[r²SCAN+SOC] Zr3Se4 (C2/m), (001) surface, 11.8 Å film: theoretical band-gap energy = 0.00 eV
[PET-OMat-S (machine-learned potential)] W2TiMoTe8 (Pmm2), neutral Cu interstitial, 24-atom cell, from the pure elements (remark: doubtful: it includes the strain energy of another functional's geometry): ΔEf = 1.30 eV
[r2SCAN] Br1 Cl2 Mn1 Rb1 (I4/mcm, No. 140), neutral missing Br atom (VBr), 30-atom cell (remark: doubtful): net spin magnetisation per cell = 0.001 μB, largest atomic spin magnetic moment = 4.392 μB
[TM] Ni5SnSe2 (I4/mmm): theoretical band-gap energy = 0.00 eV